Simulation summary

Task: estimate the DFT-r2SCAN result for the (010) face of AgSiF₅ [#15] (top layer 2 F, then Ag).
Answer: isotropic surface stress f (tensile positive) 0.2 N/m

Task: estimate the DFT-HSE06 result for migration of the copper interstitial in bixbyite diindium trioxide (2+ charge state, unpaired electrons: 1) (remark: this method missed its lab check).
Answer: barrier to long-range migration in 3D 0.27 eV